{"compound": "amorphous InGaZnO4 (cooled at 270 K/ps)", "system": "defect-free", "method": "LAK on r²SCAN geometries", "remark": "such values missed their lab check; a learned potential made the glass", "mean size of the quadrupole coupling C_Q of ¹⁷O (mean over 8 quenched samples) [MHz]": 3.51, "mean size of the quadrupole coupling C_Q of ¹⁷O (lowest of 8 quenched samples) [MHz]": 3.28, "mean size of the quadrupole coupling C_Q of ¹⁷O (highest of 8 quenched samples) [MHz]": 3.76, "scatter (1σ) of the mean size of the quadrupole coupling C_Q of ¹⁷O (over 8 quenched samples) [MHz]": 0.15, "mean size of the quadrupole coupling C_Q of ⁶⁷Zn (mean over 8 quenched samples) [MHz]": 24.2, "mean size of the quadrupole coupling C_Q of ⁶⁷Zn (lowest of 8 quenched samples) [MHz]": 19.5}
{"compound": "amorphous In-Ga-Zn oxide (In:Ga:Zn = 2:2:1)", "system": "98 O atoms, defect-free, quenched sample 1", "method": "r²SCAN with semicore states", "remark": "such values missed their lab check; a learned potential made the glass", "mean size of the quadrupole coupling C_Q of ¹⁷O (over all) [MHz]": 4.10, "mean size of the quadrupole coupling C_Q of ¹⁷O (over the 60 bonded to 3 metals) [MHz]": 5.01, "mean size of the quadrupole coupling C_Q of ¹⁷O (over the 38 bonded to 4 metals) [MHz]": 2.66}
{"compound": "amorphous In2O3", "system": "108 O atoms, defect-free, melt-quenched sample 4", "method": "HSE06 on r²SCAN geometries", "remark": "such values missed their lab check; a learned potential made the glass", "mean size of the quadrupole coupling C_Q of ¹⁷O (over all) [MHz]": 3.10, "mean size of the quadrupole coupling C_Q of ¹⁷O (over the 32 bonded to 3 metals) [MHz]": 4.76, "mean size of the quadrupole coupling C_Q of ¹⁷O (over the 75 bonded to 4 metals) [MHz]": 2.40}
{"compound": "amorphous In-Ga-Zn oxide (In:Ga:Zn = 1:1:4)", "system": "defect-free", "method": "DFT (r2SCAN)", "remark": "such values missed their lab check; a learned potential made the glass", "mean size of the quadrupole coupling C_Q of ¹⁷O (mean over 4 quenched samples) [MHz]": 3.06, "mean size of the quadrupole coupling C_Q of ¹⁷O (lowest of 4 quenched samples) [MHz]": 2.97, "mean size of the quadrupole coupling C_Q of ¹⁷O (highest of 4 quenched samples) [MHz]": 3.11, "scatter (1σ) of the mean size of the quadrupole coupling C_Q of ¹⁷O (over 4 quenched samples) [MHz]": 0.06, "mean size of the quadrupole coupling C_Q of ⁶⁷Zn (mean over 4 quenched samples) [MHz]": 19.8, "mean size of the quadrupole coupling C_Q of ⁶⁷Zn (lowest of 4 quenched samples) [MHz]": 18.3}
{"compound": "amorphous indium gallium zinc oxide with an atomic ratio of In:Ga:Zn = 5:1:6", "system": "90 O atoms, defect-free, melt-quenched sample 2", "method": "LAK on r²SCAN geometries", "remark": "such values missed their lab check; a learned potential made the glass", "mean size of the quadrupole coupling C_Q of ¹⁷O (over all) [MHz]": 2.49, "mean size of the quadrupole coupling C_Q of ¹⁷O (over the 21 bonded to 3 metals) [MHz]": 3.44, "mean size of the quadrupole coupling C_Q of ¹⁷O (over the 69 bonded to 4 metals) [MHz]": 2.20}